dissociative electron ionisation of an isolated NbF2Cl3 molecule giving neutral NbFCl3, F⁺ and 2 outgoing electrons
functional: CCSD(T)//ωB97X-D3(BJ)
remark: not checked against measurements; some of this molecule's thresholds have a large triples correction
thermochemical threshold energy at 0 K: 22.11 eV

gas-phase dissociative electron attachment e⁻ + Se(NEt2)(OH) → Se(OH)⁻ + NEt2
functional: ωB97M-V//ωB97X-D3(BJ)
remark: not checked against measurements
thermochemical threshold energy at 0 K: 0.47 eV

gas-phase dissociative ionization e⁻ + YEt2(NH2) → YEt(NH2) + C2H5⁺ + 2 e⁻
functional: r2SCAN-D4//ωB97X-D3(BJ)
remark: not checked against measurements
thermochemical threshold energy at 0 K: 10.83 eV

gas-phase dissociative ionization e⁻ + GeH2(NMe2)2 → GeH(NMe2)2⁺ + H + 2 e⁻
functional: CCSD(T)//ωB97X-D3(BJ)
remark: not checked against measurements
thermochemical threshold energy at 0 K: 9.22 eV

gas-phase dissociative electron attachment e⁻ + MnCp(NH2) → Mn(NH2)⁻ + Cp
functional: CCSD(T)//ωB97X-D3(BJ)
remark: not checked against measurements
thermochemical threshold energy at 0 K: 2.61 eV

the gas-phase ion-pair formation e⁻ + P(OH)(OiPr)2 → P(OiPr)2⁺ + OH⁻ + e⁻
functional: PBE0-D3(BJ)//ωB97X-D3(BJ)
remark: not checked against measurements
thermochemical threshold energy at 0 K: 8.83 eV

the gas-phase dissociative electron attachment e⁻ + NbCl4(OiPr) → NbCl4 + OiPr⁻
functional: PBE0-D3(BJ)//ωB97X-D3(BJ)
remark: not checked against measurements
thermochemical threshold energy at 0 K: 1.65 eV

the gas-phase dissociative electron attachment e⁻ + Cr(CO)4(PH3) → Cr(CO)4⁻ + PH3
functional: PBE0-D3(BJ)//ωB97X-D3(BJ)
remark: not checked against measurements
thermochemical threshold energy at 0 K: -0.36 eV